GGA-PBEsol gives tetragonal TaPt$_{5}$Zn (space group No. 123) a net moment of 0.00 μB per atom.
r2SCAN+rVV10 predicts that tetragonal Li$_{6}$MgTe$_{4}$ (space group No. 137) has a net moment of 0.00 μB per atom.